Simulation summary

## HfZr2In3 (space group Cmmm)
r2SCAN results
elastic stiffness C44: 84.5 GPa
elastic stiffness C55: 84.8 GPa
elastic stiffness C66: 60.9 GPa

## BaGeF (space group R-3m)
r2SCAN results
elastic stiffness C11: 90.8 GPa
elastic stiffness C12: 36.2 GPa
elastic stiffness C13: 31.8 GPa
elastic stiffness C33: 92.4 GPa
elastic stiffness C44: 33.4 GPa
elastic stiffness C14: 8.9 GPa

## potassium ammonozincate (K2Zn(NH2)4) (space group P-1)
r2SCAN results
elastic stiffness C11: 29.8 GPa
elastic stiffness C12: 14.0 GPa
elastic stiffness C13: 10.1 GPa
elastic stiffness C22: 41.0 GPa
elastic stiffness C23: 14.0 GPa
elastic stiffness C33: 23.0 GPa

## Cs2Ca3(SO4)4 (space group P2_1/c)
r2SCAN results
elastic stiffness C44: 24.7 GPa
elastic stiffness C55: 18.7 GPa
elastic stiffness C66: 34.2 GPa
elastic stiffness C15: 8.7 GPa
elastic stiffness C25: -2.1 GPa
elastic stiffness C35: 1.7 GPa

## Mg7Pt2Au2 (space group Imm2)
r2SCAN results
elastic stiffness C11: 122 GPa
elastic stiffness C12: 75.6 GPa
elastic stiffness C13: 68.0 GPa
elastic stiffness C22: 109 GPa
elastic stiffness C23: 55.5 GPa
elastic stiffness C33: 85.5 GPa

## Zr2Cu2GeSiAs2 (space group P-4m2)
r2SCAN results
elastic stiffness C11: 251 GPa
elastic stiffness C12: 74.9 GPa
elastic stiffness C13: 84.3 GPa
elastic stiffness C33: 185 GPa
elastic stiffness C44: 78.3 GPa
elastic stiffness C66: 99.8 GPa

## VBAsO (space group P4/nmm)
r2SCAN results
remark: elastically unstable
elastic stiffness C11: 135 GPa
elastic stiffness C12: 94.3 GPa
elastic stiffness C13: 18.8 GPa
elastic stiffness C33: 65.4 GPa
elastic stiffness C44: -16.2 GPa
elastic stiffness C66: 43.3 GPa

## FeNi2 (space group C2/m)
r2SCAN results
elastic stiffness C44: 51.3 GPa
elastic stiffness C55: 117 GPa
elastic stiffness C66: 118 GPa
elastic stiffness C15: -24.1 GPa
elastic stiffness C25: 25.5 GPa
elastic stiffness C35: 14.3 GPa

## Ba4Rh (space group Cmmm)
r2SCAN+rVV10 results
elastic stiffness C44: 10.0 GPa
elastic stiffness C55: 4.3 GPa
elastic stiffness C66: 8.5 GPa

## Sc3ZnO (space group C2/m)
r2SCAN results
elastic stiffness C44: 74.8 GPa
elastic stiffness C55: 53.9 GPa
elastic stiffness C66: 52.3 GPa
elastic stiffness C15: -16.7 GPa
elastic stiffness C25: -8.5 GPa
elastic stiffness C35: 13.4 GPa

## La2MgPt3Al4 (space group P-4m2)
r2SCAN results
elastic stiffness C11: 135 GPa
elastic stiffness C12: 86.0 GPa
elastic stiffness C13: 90.5 GPa
elastic stiffness C33: 145 GPa
elastic stiffness C44: 45.9 GPa
elastic stiffness C66: 20.2 GPa

## Zr4Rh7Sn6 (space group Im-3m)
r2SCAN results
elastic stiffness C11: 257 GPa
elastic stiffness C12: 115 GPa
elastic stiffness C44: 87.2 GPa

## NbVB (space group I4/mmm)
r2SCAN results
elastic stiffness C11: 368 GPa
elastic stiffness C12: 247 GPa
elastic stiffness C13: 107 GPa
elastic stiffness C33: 533 GPa
elastic stiffness C44: 152 GPa
elastic stiffness C66: 183 GPa

## TiSnS3 (space group Pnma)
r2SCAN+rVV10 results
elastic stiffness C11: 43.6 GPa
elastic stiffness C12: 24.6 GPa
elastic stiffness C13: 23.6 GPa
elastic stiffness C22: 119 GPa
elastic stiffness C23: 15.9 GPa
elastic stiffness C33: 51.6 GPa

## C15H22AlNO (space group P-1)
r2SCAN+rVV10 results
elastic stiffness C45: 1.5 GPa
elastic stiffness C46: 0.3 GPa
elastic stiffness C56: 1.3 GPa

## AgZnF5 (space group P-1)
r2SCAN results
elastic stiffness C44: 23.4 GPa
elastic stiffness C55: 25.9 GPa
elastic stiffness C66: 37.9 GPa
elastic stiffness C14: -14.1 GPa
elastic stiffness C15: 1.7 GPa
elastic stiffness C16: 7.3 GPa